First-principles data

* Zr3IBr7 [P3m1, No. 156]: r2SCAN+rVV10 abs(m_spin) on Zr (SOC) 0.37 Bohr magnetons, net μ_spin (SOC) 2.00 μB per formula unit
* Ni0.938Zn0.062O [Fm-3m, No. 225], random solid solution: r2SCAN+U site-averaged size of the atomic-sphere spin moment on nickel 1.66 Bohr magnetons
* CaAl2SiO6 [Cc, No. 9], substitutional B on the Si site, in the growth that favours it most: r2SCAN with HSE06 band edges formation energy ΔEf with the Fermi level at the center of the bandgap -0.31 eV
* m-HfO2, substitutional C on the Hf site: r2SCAN with HSE06 band edges FWHM at 300 K of the luminescence from hole capture by a centre of charge -2 1.00 eV